Computed values

[r2SCAN+U+rVV10] trigonal NaLiMoBr6 in P-31c, trigonal: volume = 27.2 Å^3/atom
[r2SCAN+U] monoclinic NaMoP2O7 in P2_1/c, monoclinic: maximum spin moment within an atomic sphere = 1.73 μ_B, mean spin-splitting energy over the uppermost 1 eV of the occupied bands = 0.006 eV, mean spin-splitting energy over the first 1 eV of the unoccupied bands = 0.018 eV, energy of the most stable non-altermagnetic spin configuration with respect to the most stable altermagnetic one = 0.2 meV per magnetic atom
[r2SCAN meta-GGA] orthorhombic Zr4TiZn in Cmmm, orthorhombic: plasma energy = 3.20 eV, √⟨v_F²⟩ = 3.12 ×10⁵ m/s, bulk resistivity × electron mean free path = 16.0 ×10⁻¹⁶ Ω m², smallest principal plasma frequency = 3.13 eV, maximum Drude plasma frequency = 3.28 eV, electrical resistivity times electron mean free path (ρ·λ) for transport along the best axis = 14.9 ×10⁻¹⁶ Ω m²
[r2SCAN meta-GGA] monoclinic GaAlBi in P2_1/m, monoclinic: perceptual lightness L* = 88, redness (a*) = 3, b* (CIELAB color) = 2, chroma C* = 4
[r2SCAN+rVV10] monoclinic ordered TlI0.75Br0.25 in P2/c, monoclinic: occupied Br 4p band center relative to the valence band maximum = -2.19 eV
[r2SCAN+rVV10] orthorhombic C6H8MnO4S2 in P2_12_12, orthorhombic: formation energy = -0.57 eV/atom
[HSE06 hybrid DFT] orthorhombic Sm2SiO4Se in Pbcm, orthorhombic (remark: 4f levels left out): theoretical VBM–CBM gap = 3.66 eV
[r2SCAN meta-GGA] tetragonal NiRhIr in I4mm, tetragonal: interband part of Im ε(ω) at a photon energy of 3 eV = 15, interband part of Im ε(ω) at a photon energy of 5 eV = 4.9
[r2SCAN meta-GGA] cubic ScNi4Sb in F-43m, cubic: volume-normalized absorption cross section of a small nanosphere in water (400–700 nm) = 10 μm²/μm³, volume-normalized absorption cross section of a small nanosphere in water (700–1350 nm) = 2.9 μm²/μm³
[r2SCAN meta-GGA] monoclinic PdGa3Sn in P2_1/m, monoclinic: interband part of Im ε(ω) at a photon energy of 0.5 eV = 104, interband part of Im ε(ω) at a photon energy of 0.75 eV = 78, interband part of Im ε(ω) at a photon energy of 1 eV = 75, interband part of Im ε(ω) at a photon energy of 1.25 eV = 58, interband part of Im ε(ω) at a photon energy of 1.5 eV = 51, interband part of Im ε(ω) at a photon energy of 2 eV = 36
[r2SCAN+rVV10] TlIn2PaSe4 in P2/m: density of states at the Fermi level = 0.38 per eV per atom
[HSE06 hybrid DFT] C6H8O6 in P21: theoretical minimum vertical gap between the valence and conduction bands = 6.24 eV, theoretical band gap with SOC = 6.19 eV
[r2SCAN meta-GGA] silver nitrate phase II: closest N–O contact distance = 1.25 Å, closest Ag–O contact distance = 2.41 Å
[HSE06 hybrid DFT] monoclinic Sn3Te2Cl2 in C2/m, monoclinic: theoretical VBM–CBM gap = 0.39 eV
[r2SCAN meta-GGA] orthorhombic HfPd8Al2 in Immm, orthorhombic: average volume of hafnium atoms by Bader partitioning = 12.2 Å3, average volume of palladium atoms by Bader partitioning = 18.1 Å3, average volume of aluminum atoms by Bader partitioning = 6.3 Å3
[r2SCAN meta-GGA] AuBe5-type LuCu5: mean net atomic charge of Lu from Bader analysis = 1.61 e, mean net atomic charge of Cu from Bader analysis = -0.32 e